Simulation summary

1. pristine Cu(110) after an uptake of 11.2 S atoms nm⁻², recoil ejection of S from the surface, kick along the outward normal to the S atom, which has 4 S-Cu bonds to the surface and is outermost, 0.72 nm² cell at 0 K, one trajectory after a recoil of 6.542 eV: r²SCAN molecular dynamics greatest force pulling the S back 3.24 eV/Å, rise of the S at the greatest force 1.06 Å, angle of its flight from the normal (as the S comes clear) 7 degrees, kinetic energy of its lateral motion (as the S comes clear) 0.01 eV, kinetic energy of the slab (as the S comes clear) 0.29 eV, largest displacement in the slab (as the S comes clear) 0.53 Å